amorphous SiO2 with 4.1 OH per nm², reaction O-H* + (O)2SiH(NMe2)* → (O)3SiH* + HNMe2 (later ligand exchange; following O-H* + SiH(NMe2)3 → O-SiH(NMe2)2* + HNMe2 and then O-H* + O-SiH(NMe2)2* → (O)2SiH(NMe2)* + HNMe2; the grafted Si is bonded to two O of the surface), 1.45 nm² cell; transition-state theory on rev-vdW-DF2//r2SCAN+rVV10 (remark: r2SCAN+rVV10 missed its lab check on barriers; may be largely strain; one patch of a glass that a learned potential made; the products lie above the transition state); log10 of the rate constant of crossing the barrier in s⁻¹ (100 °C) 4.6; log10 of the rate constant of crossing the barrier in s⁻¹ (200 °C) 6.1; log10 of the rate constant of crossing the barrier in s⁻¹ (300 °C) 7.1; log10 of the rate constant of crossing the barrier in s⁻¹ (400 °C) 7.8
gas-phase reaction Mg(EtCp)2 + NH3 → Mg(EtCp)(NH2) + EtCpH; PBE0-D3(BJ) (remark: not checked against measurements; the saddle lies below the separated products; the barrier from the reactants' complex may be much higher); activation enthalpy at 298 K (one step, from separated reactants) 65.1 kJ/mol; activation entropy at 298 K and 1 bar (one step, from separated reactants) -142 J/(mol K)
the reaction CH2CHCH* + O* → CH2CHC* + OH* on Ir(111); RPBE//rev-vdW-DF2 (remark: not checked against measurements); reaction energy (each species adsorbed separately) 0.03 eV
amorphous phase of In-Ga-Zn-O with 4:1:1 cation stoichiometry, In atom (neighbours O at 2.11, 2.12, 2.14, 2.26, 2.32 and 2.38 Å; H at 2.20 Å; nearest metal In at 3.24 Å; 2.2 Å from the defect) at interstitial H (charge 0; as H on metal; nearest metals In at 2.2 Å, In at 2.6 Å, Ga at 2.6 Å, In at 2.7 Å and In at 3.0 Å); r2SCAN (remark: a learned potential made the glass; the structure isn't a minimum in HSE06; this form is never the stable one in HSE06); net s spin on the atom (in its PAW sphere) -0.013 electrons; net p spin on the atom (in its PAW sphere) -0.004 electrons; net d spin on the atom (in its PAW sphere) 0.011 electrons
IGZO [P2/m, monoclinic], Co diffusing interstitially, with its cations ordered, path: the lowest for long-range travel along one line, charge +2; r2SCAN (remark: not checked against measurements); migration barrier 0.27 eV
Si$_{28}$B$_{6}$P$_{4}$O$_{75}$ model of BPSG with three B and two P for every 14 Si, reaction P=O + H2O → P(OH)-OH of one molecule with one P=O bond, at one 1.45 Å bond picked as typical, with the attacked P bonded to O at 1.45, O at 1.57, O at 1.57 and O at 1.58 Å, and the double bond's O to P at 1.45 Å, the 1st of 2 such; transition-state theory on r2SCAN+rVV10 (remark: not checked against measurements; the glass is a bond-switching model; other bonds change too; includes the molecule's move from another atom, where it may react more easily; no tunnelling or back reaction); log10 of the prefactor in s⁻¹ (including the zero-point term, 25 °C) 15.2; log10 of the rate constant in s⁻¹ (once the molecule is beside the bond, 400 °C) 2.9; log10 of the prefactor in s⁻¹ (including the zero-point term, 400 °C) 14.1; log10 of the rate constant in s⁻¹ (once the molecule is beside the bond, 900 °C) 7.4; log10 of the prefactor in s⁻¹ (including the zero-point term, 900 °C) 13.8
monoclinic hafnium oxide [P2$_{1}$/c, monoclinic], Ba-on-Hf substitution (BaHf), total magnetic moment 0 μB for q = 0 and 1 μB for q = -1; DD-r2SCAN (remark: one charge is never the lowest (negative U); from an extrapolated curve; such values missed their lab check); relaxation energy (charge 0, from the geometry of charge -1) 2.64 eV; Huang Rhys factor (charge 0, from the geometry of charge -1) 53
unsupported 6-cation-layer Hf$_{0.5}$Zr$_{0.5}$O$_{2}$ ($\bar{1}$11) slab cleaved from the monoclinic P21/c phase, Hf and Zr in alternate planes, bare, doped with 1 Ti for Hf per 44 Å² cell, dopants in the middle layers; r2SCAN+rVV10 (remark: not checked against measurements); solution energy (taking up rutile TiO2 and giving off monoclinic HfO2) 0.341 eV per Ti; magnitude of the change on doping in the vacuum-level step 0.10 eV
gas-phase dissociative ionization e⁻ + Sc(vinyl)Cl2 → Sc(vinyl)Cl + Cl⁺ + 2 e⁻; PBE0-D3(BJ)//ωB97X-D3(BJ) (remark: not checked against measurements); thermochemical threshold energy at 0 K 18.19 eV
BF* + H* -> HF* + B* step on the Mo(321) slab; harmonic transition-state theory on r2SCAN+rVV10//rev-vdW-DF2 (remark: the same calculation in rev-vdW-DF2 missed its lab check on barriers; only an estimate, as no saddle converged); log10 of the forward rate constant in s⁻¹ (200 °C, per site at unit coverages) -5.3; log10 of the forward rate constant in s⁻¹ (300 °C, per site at unit coverages) -1.9; log10 of the forward rate constant in s⁻¹ (400 °C, per site at unit coverages) 0.5; log10 of the backward rate constant in s⁻¹ (300 °C, per site at unit coverages) 13.1
model of the native oxide film on cobalt, wurtzite CoO(0001) with bridging OH at a surface density of 5.7 nm⁻², reaction Ru(tmm)(CO)3 → Ru(tmm)(CO)2* + CO (Ru(tmm)(CO)3 = tricarbonyl(trimethylenemethane)ruthenium) at a full inhibitor layer of acetic acid (bound by AcOH + OH* → C2H3O2* + H2O; 5.7 per nm²), less one molecule per cell,, at a gas pressure of 10 Pa, in a 1.40 nm² simulation cell; transition-state theory on rev-vdW-DF2//r2SCAN+rVV10 (remark: not checked against measurements; this method nearly closes the oxide's gap; with estimated vibrations); log10 of the net rate per site in s⁻¹, ignoring competing reactions (150 °C) -21.1; log10 of the net rate per site in s⁻¹, ignoring competing reactions (250 °C) -17.2; log10 of the net rate per site in s⁻¹, ignoring competing reactions (350 °C) -14.5
Si(110) covered by a monolayer of hydrogen (one atom bound to each uppermost Si), reaction Si-H* + SiH4 → Si-SiH3* + H2, A = 1.25 nm² per cell; ωB97M-V//r2SCAN+rVV10 (remark: not checked against measurements); reaction energy (from the separated reactants to the adsorbed products) -0.06 eV; reaction energy (from the separated reactants to the separated products) -0.01 eV; desorption energy of the gaseous product 0.06 eV
amorphous Si$_{3}$N$_{4}$ with 4.3×10¹⁴ cm⁻² NH$_{2}$ and 4.3×10¹⁴ cm⁻² NH, reaction [C11H19O2]* + Ru(tmm)(CO)3 → [C11H19O2]Ru(tmm)(CO)2* + CO (Ru(tmm)(CO)3 = tricarbonyl(trimethylenemethane)ruthenium) at a full inhibitor layer of 2,2,6,6-tetramethyl-3,5-heptanedione (enol) (bound by Hthd + NH2* → C11H19O2* + NH3; 1.7 per nm²), less one molecule per cell,, A = 1.16 nm² per cell; ωB97M-V//r2SCAN+rVV10 (remark: not checked against measurements; an unconfirmed saddle; its edge-sharing tetrahedra may be unusually reactive; one patch of a glass that a learned potential made; the reference layer relaxed to a lower form; the slab has a lower form); transition-state energy (relative to the separated reactants) 1.30 eV; activation barrier (from the adsorbed state) 2.19 eV
process HF + Si(NH$_{2}$)$_{2}$(SiH$_{3}$)(NHSiH$_{3}$) → SiH$_{3}$(NH$_{2}$) + SiF(NH$_{2}$)$_{2}$(SiH$_{3}$) in the aqueous phase, un-ionized molecules at 1 M in pure water, without explicit solvation; LC-ωPBE-D3(BJ)/SMD//B3LYP-D4 (remark: checked against only a few measurements; the continuum hydrates HF too weakly); Gibbs energy of reaction at 25 °C -77.0 kJ/mol
O-doped (11$\bar{2}$4)[1$\bar{1}$00] symmetric tilt grain boundary in hcp Ru, interstitial solute, areal density 3.1 nm⁻²; PBEsol + Landauer transport (remark: the same calculation in r2SCAN missed its lab check on pure metals' clean boundaries; may not be converged); specific resistance added to the clean boundary's -0.14 fΩ m²; specific resistance 0.601 fΩ m²; mean electron reflection probability 51.3 %; Landauer conductance per area 0.8533 ×10¹⁵ S/m²
Hf(NMe2)4 adsorbed on bare TiN(111), ending in Ti, adsorbed as the whole molecule, 0.68 per square nanometre; vdW-DF2 (remark: at best metastable, as a reacted form is lower in r2SCAN+rVV10); shortest bond from adsorbate N to surface Ti 2.35 Å